[r2SCAN] MnTe (P4_2/mnm) (remark: not the ground state): net magnetic moment μ = 2.50 μB/atom
[HSE06] ZnAsP (R3m): density of states within about 0.2 eV of the Fermi energy = 0.264 states/eV per atom, Fermi velocity averaged over the Fermi surface = 11.27 10⁵ m/s
[PBEsol] AlGaO3 (C2/c), (001) in-plane biaxial strain of +0.8%: cell volume per atom = 9.9 Å3/atom
[r2SCAN] Pb3GeS3Se (R3m), same cell size and shape as Pb3SnS3Se: conduction-band effective mass = 0.22 m_e
[SevenNet-l3i5 (machine-learned potential)] NaYSSe (R3m), shear strain of +3% between the [0001] and [1-100] directions: E_strain = 1.212 meV atom⁻¹, shear stress = 0.535 GPa
[PET-OMat-S (machine-learned potential)] Hf5MnCo4 (P4/mmm): single-crystal elastic constant C44 = 57.75 GPa, VRH Poisson's ratio = 0.308, isotropic aggregate V_P = 4.320 km s⁻¹, transverse elastic wave velocity in the polycrystal = 2.274 km s⁻¹, θ_D from the mean sound velocity = 302.3 K
[mBEEF] RhNi3Al4 (P4/mmm): heat of formation = -0.89 eV/atom
[PBEsol] CrFeIr2 (Pmmm): E_MAE (easy axis > 0) = -0.270 meV atom⁻¹, magnetocrystalline anisotropy energy per unit volume (positive values favor an easy axis) = -3.404 MJ/m³, orbital magnetic moment μ_L of the most magnetic species = 0.085 μ_B, VRH Poisson's ratio = 0.246, isotropic aggregate V_P = 5.621 km s⁻¹, transverse elastic wave velocity in the polycrystal = 3.264 km s⁻¹
[TASK] C10H6I6N2O2 (P-1): computed energy gap = 2.11 eV
[rev-vdW-DF2] C6H4ClNO (P2_1), biaxially strained by +2% in the (100) plane, cell otherwise fixed (remark: doubtful): orientationally averaged effective hole mass (harmonic average) = 3.293 m_e
[rVV10] C11H17NO3 (P1), -0.75% uniaxial strain along [001]: E_strain = -0.021 meV atom⁻¹, σ_uniaxial (tensile > 0) = -0.142 GPa
[rev-vdW-DF2] AuGaSeTe (P-6m2): computed energy gap = 0.00 eV
[PET-MAD-S 1.6 (machine-learned potential)] In2Au4SbBi (Cmme): Voigt–Reuss–Hill shear modulus = 10.72 GPa, E_VRH = 30.74 GPa, maximum phonon frequency at Γ (simulation cell) = 140.4 1/cm, ΔE relative to the Fmmm configuration = -0.335 meV atom⁻¹, VRH Poisson's ratio = 0.434, isotropic aggregate V_P = 2.779 km s⁻¹
[HSE06+D3] C16H10ZnN4O2 (P-1), uniaxially strained by +1.2% along [100]: distance from H to its farthest first-shell neighbor = 1.086 Å, mean lateral strain ε_lat = -0.351 %
[WC] Ti3Co5Al2 (P4/mmm), (001) in-plane biaxial strain of +2.4% (remark: doubtful): net magnetic moment μ = 0.02 μB/atom
[r2SCAN] La6SnPb2 (Amm2): heat of formation = -0.66 eV/atom
[SevenNet-0 (machine-learned potential)] Hf2SnGeO8 (Pmmm): Voigt–Reuss–Hill shear modulus = 89.83 GPa, E_VRH = 232.3 GPa, maximum phonon frequency at Γ (simulation cell) = 771.4 1/cm, ΔE relative to the Immm configuration = 8.746 meV atom⁻¹, VRH Poisson's ratio = 0.293, isotropic aggregate V_P = 6.260 km s⁻¹
[r2SCAN] Yb2O2Se (P-3m1), under an applied pressure of 3 GPa (remark: 4f levels left out): orientationally averaged effective hole mass (harmonic average) = 0.593 m_e, Voigt–Reuss–Hill shear modulus = 79.26 GPa, E_VRH = 201.1 GPa, single-crystal elastic constant C11 = 239.2 GPa, single-crystal elastic constant C12 = 105.2 GPa
[r2SCAN] Ag2Ge4O9 (Pca2_1) (remark: without LO-TO splitting): maximum zone-center phonon frequency (no LO-TO splitting) = 887 1/cm
[r2SCAN] LiNbO3-type ZnGeO3 (R3c), at 3 GPa: computed energy gap = 2.52 eV
[r2SCAN] TlInB2O6 (R-3): conduction-band effective mass = 0.46 m_e
[PBEsol] Mg2CuScSe4 (I-4), at 6 GPa (remark: doubtful): conduction-band effective mass = 0.82 m_e
[HSE06] chalcopyrite MgGeAs2, under an applied pressure of 2 GPa: conduction-band effective mass = 0.11 m_e
[MS-PBEl] HfMoVTe6 (P3m1): computed energy gap = 0.00 eV
[HSE06] NbZrW2C4 (P-1) (remark: doubtful: it includes the strain energy of another functional's geometry): ΔE relative to the P2/m configuration = 25.96 meV atom⁻¹
[SevenNet-0 (machine-learned potential)] Fe2InN (P6_3/mmc): single-crystal elastic constant C44 = 9.17 GPa, VRH Poisson's ratio = 0.400, isotropic aggregate V_P = 3.111 km s⁻¹, transverse elastic wave velocity in the polycrystal = 1.271 km s⁻¹, θ_D from the mean sound velocity = 184.0 K
[rVV10] C4H5IN2O (P-1), (010) in-plane biaxial strain of -4.5% (remark: doubtful): conduction-band effective mass = 1.26 m_e
[PBEsol] Ta3MoC4 (I4/mmm): single-crystal elastic constant C33 = 766.6 GPa, single-crystal elastic constant C44 = 166.3 GPa, VRH Poisson's ratio = 0.242, isotropic aggregate V_P = 6.926 km s⁻¹, transverse elastic wave velocity in the polycrystal = 4.042 km s⁻¹, θ_D from the mean sound velocity = 604.7 K
[r2SCAN] VS2 (Pa-3): net magnetic moment μ = 1.00 μB/atom
[HSE06] SrNi2Ga2 (I4/mmm), same cell size and shape as SrNi2Si2: density of states within about 0.2 eV of the Fermi energy = 0.578 states/eV per atom
[HSE06] MoPt2Se3Te3 (Cm): net magnetic moment μ = 0.26 μB/atom
[MACE-MPA-0 (machine-learned potential)] CdZnSnO4 (Pmma), uniaxially strained by -1% along [001]: cell volume per atom = 13.3 Å3/atom